DFT results

Q: What does r2SCAN with HSE06 band edges give for an O interstitial (O_{i}) in Bi2Sr2O7 (space group Imma, #74) (chemical potentials set by the host's decomposition products)?
A: The formation energy at the VBM for charge state +2 is 0.28 eV, the formation energy at the VBM for charge state +1 is 0.57 eV and the formation energy at the VBM for charge state 0 is 1.60 eV.

Q: What does r2SCAN+rVV10 with HSE06 band edges give for F incorporated on the Se sublattice (FSe) in Bi2Se2S (space group Pnma, #62) (Wyckoff position 4c at (0.22, 0.25, 0.3))?
A: The (1+/0) level relative to the valence band maximum is 1.53 eV and the (1+/0) level's depth below the conduction band minimum is 0.00 eV.

Q: What does r2SCAN with HSE06 band edges give for antisite Sb on the Nd sublattice (SbNd) in NdBa2SbO6 (space group R-3, #148) (Δμ at the growth limit of lowest defect ΔH_f)?
A: The formation energy at the VBM for charge state +2 is -5.27 eV, the formation energy at the VBM for charge state +1 is -1.89 eV, the formation energy at the VBM for charge state 0 is 0.64 eV, the formation energy at the VBM for charge state -1 is 5.63 eV, the formation energy at the VBM for charge state -2 is 9.68 eV and the formation energy at the VBM for charge state -3 is 14.78 eV.

Q: What does r2SCAN give for the Ag3SeF2 (010) surface (space group Immm, #71) (Ag3SeF2 termination above Ag3SeF2)?
A: The E_vac − E_F is 5.32 eV.

Q: What does r2SCAN give for the EuF2 (110) surface (space group Fm-3m, #225) (a half-occupied layer of EuF2 termination above EuF2)?
A: The specific surface energy is 0.55 J m-2.

Task: estimate the r2SCAN with HSE06 band edges result for Mg incorporated on the Al sublattice (MgAl) in β-AlF3 (crystallographic site 4a located at 0, 0, 0) (remark: further charges may be stable).
Answer: luminescence band width at 300 K for capture of an electron by the defect with charge 0 0.94 eV

Task: estimate the DD-RSH-CAM result for vanadium incorporated on the Al sublattice in Al2Ag2SeS3 (space group C2, #5).
Answer: (1+/0) level relative to the valence band maximum 0.18 eV, (1+/0) level's depth below the conduction band minimum 3.39 eV, (0/1−) level relative to the valence band maximum 2.33 eV and (0/1−) level's depth below the conduction band minimum 1.24 eV

Task: estimate the r2SCAN result for a neutral vacant S site (VS) in ullmannite-type IrBiS (S-rich limit).
Answer: formation energy 3.30 eV

Task: estimate the r2SCAN result for the (0001) surface of Sc4Zn2InGa (space group R-3m) (ending in half a plane of In over Sc).
Answer: E_vac − E_F 4.16 eV

Task: estimate the r2SCAN result for the MgKP (101) surface (space group P4/nmm, #129) (K termination above Mg).
Answer: specific surface energy 0.54 J m-2

Q: What does r2SCAN give for the (101) surface of Sr3Fe2O7 (space group I4/mmm) (ending in half a plane of O over FeO, O and Sr)?
A: The E_vac − E_F is 4.63 eV.

Q: What does HSE06 give for Al incorporated on the Ge sublattice (AlGe) in BaGeOF4 (space group Pbcm, #57) (remark: further charges may be stable)?
A: The (0/1−) level relative to the valence band maximum is 1.21 eV and the (0/1−) level's depth below the conduction band minimum is 5.07 eV.

Task: estimate the r2SCAN+rVV10 with HSE06 band edges result for P incorporated on the S sublattice (PS) in TlI-type SnS (remark: By its imaginary polar vibration the perfect crystal would distort at 0 K, and these numbers are for the undistorted form).
Answer: (0/1−) level relative to the valence band maximum 0.00 eV and (0/1−) level's depth below the conduction band minimum 0.56 eV

Q: What does r2SCAN+rVV10 with HSE06 band edges give for antisite Ag on the Ga sublattice (AgGa) in AlGaAg2Se4 (space group I-4, #82) (Δμ at the growth limit of lowest defect ΔH_f)?
A: The formation energy at the VBM for charge state -1 is 1.90 eV and the formation energy at the VBM for charge state -2 is 3.11 eV.

Q: What does r2SCAN+rVV10 with HSE06 band edges give for Bi vacancy in skippenite (Bi2TeSe2) (space group R-3m) (in the growth that favours it most) (remark: further charges may be stable)?
A: The midgap formation energy is 0.75 eV.

Q: What does r2SCAN with HSE06 band edges give for Al incorporated on the Mg sublattice (AlMg) in MgCu2SiSe4 (space group Pmn2_1, #31) (Δμ at the growth limit of lowest defect ΔH_f)?
A: The formation energy at the VBM for charge state +1 is -0.08 eV, the formation energy at the VBM for charge state 0 is 1.78 eV and the formation energy at the VBM for charge state -1 is 3.82 eV.